| Crystal | Space group | Method | Remark | V/N [Å3/atom] |
|---|---|---|---|---|
| tetragonal ordered SrZr₀.₅Hf₀.₅O₃ | I4/m, no. 87 | MACE-MPA-0+D3(BJ) (machine-learned potential) | - | 13.9 |
| Nb3HfO8 | C222 | SevenNet-0 (machine-learned potential) | doubtful: it relaxed to a cell whose proportions differ from the given one's by over 8% | 13.6 |